Zr6PdAs2 (P-62m) | r2SCAN meta-GGA | absorption cross section per particle volume (C_abs/V) for a small sphere immersed in water, 400 to 700 nm: 15 μm²/μm³ | absorption cross section per particle volume (C_abs/V) for a small sphere immersed in water, 700 to 1350 nm: 4.0 μm²/μm³
CaCuGe3 (I4mm) | r2SCAN meta-GGA | absorption cross section per particle volume (C_abs/V) for a small sphere immersed in water, 400 to 700 nm: 11 μm²/μm³ | absorption cross section per particle volume (C_abs/V) for a small sphere immersed in water, 700 to 1350 nm: 3.5 μm²/μm³
Sr3Rh2Ge7 (Cmmm) | r2SCAN meta-GGA | absorption cross section per particle volume (C_abs/V) for a small sphere immersed in water, 400 to 700 nm: 21 μm²/μm³ | absorption cross section per particle volume (C_abs/V) for a small sphere immersed in water, 700 to 1350 nm: 5.4 μm²/μm³
HfOsP (P-62m) | r2SCAN meta-GGA | absorption cross section per particle volume (C_abs/V) for a small sphere immersed in water, 400 to 700 nm: 9.4 μm²/μm³ | absorption cross section per particle volume (C_abs/V) for a small sphere immersed in water, 700 to 1350 nm: 5.2 μm²/μm³
ScRhIn2 (I4/mmm) | r2SCAN meta-GGA | absorption cross section per particle volume (C_abs/V) for a small sphere immersed in water, 400 to 700 nm: 14 μm²/μm³ | absorption cross section per particle volume (C_abs/V) for a small sphere immersed in water, 700 to 1350 nm: 4.0 μm²/μm³
SrLa3Ir (Imma) | r2SCAN meta-GGA | absorption cross section per particle volume (C_abs/V) for a small sphere immersed in water, 400 to 700 nm: 22 μm²/μm³ | absorption cross section per particle volume (C_abs/V) for a small sphere immersed in water, 700 to 1350 nm: 6.6 μm²/μm³
Rh6In2Sn3B2 (P-62m) | r2SCAN meta-GGA | absorption cross section per particle volume (C_abs/V) for a small sphere immersed in water, 400 to 700 nm: 16 μm²/μm³ | absorption cross section per particle volume (C_abs/V) for a small sphere immersed in water, 700 to 1350 nm: 5.7 μm²/μm³
cubic CdMn7O12 | r2SCAN+U | absorption cross section per particle volume (C_abs/V) for a small sphere immersed in water, 400 to 700 nm: 11 μm²/μm³ | absorption cross section per particle volume (C_abs/V) for a small sphere immersed in water, 700 to 1350 nm: 18 μm²/μm³
InBi3 (C222) | r2SCAN+rVV10 | absorption cross section per particle volume (C_abs/V) for a small sphere immersed in water, 400 to 700 nm: 9.4 μm²/μm³ | absorption cross section per particle volume (C_abs/V) for a small sphere immersed in water, 700 to 1350 nm: 1.5 μm²/μm³
MgNi3Si6 (R-3m) | r2SCAN meta-GGA | absorption cross section per particle volume (C_abs/V) for a small sphere immersed in water, 400 to 700 nm: 11 μm²/μm³ | absorption cross section per particle volume (C_abs/V) for a small sphere immersed in water, 700 to 1350 nm: 8.7 μm²/μm³
WRhB (Cmcm) | r2SCAN meta-GGA | absorption cross section per particle volume (C_abs/V) for a small sphere immersed in water, 400 to 700 nm: 10 μm²/μm³ | absorption cross section per particle volume (C_abs/V) for a small sphere immersed in water, 700 to 1350 nm: 3.0 μm²/μm³
HfRuGa (P-62m) | r2SCAN meta-GGA | absorption cross section per particle volume (C_abs/V) for a small sphere immersed in water, 400 to 700 nm: 9.9 μm²/μm³ | absorption cross section per particle volume (C_abs/V) for a small sphere immersed in water, 700 to 1350 nm: 2.7 μm²/μm³
BaLa5S6 (C2/m) | r2SCAN+rVV10 | absorption cross section per particle volume (C_abs/V) for a small sphere immersed in water, 400 to 700 nm: 34 μm²/μm³ | absorption cross section per particle volume (C_abs/V) for a small sphere immersed in water, 700 to 1350 nm: 24 μm²/μm³
Sr2ZrTaO6 (C2/m) | r2SCAN meta-GGA | absorption cross section per particle volume (C_abs/V) for a small sphere immersed in water, 400 to 700 nm: 3.2 μm²/μm³ | absorption cross section per particle volume (C_abs/V) for a small sphere immersed in water, 700 to 1350 nm: 37 μm²/μm³
HfZr5Ga3 (P6_3/mcm) | r2SCAN meta-GGA | absorption cross section per particle volume (C_abs/V) for a small sphere immersed in water, 400 to 700 nm: 12 μm²/μm³ | absorption cross section per particle volume (C_abs/V) for a small sphere immersed in water, 700 to 1350 nm: 5.6 μm²/μm³
HfTiNb2 (F-43m) | r2SCAN meta-GGA | absorption cross section per particle volume (C_abs/V) for a small sphere immersed in water, 400 to 700 nm: 16 μm²/μm³ | absorption cross section per particle volume (C_abs/V) for a small sphere immersed in water, 700 to 1350 nm: 4.8 μm²/μm³